First-principles data

Compound; Space group; Method; Result
2H-SnS2; P-3m1; r2SCAN+rVV10; total magnetic moment per atom 0.0 μB per atom
Ag₂HgGeTe₂S₂; Fmm2; r2SCAN+rVV10; E_f -0.1 eV/atom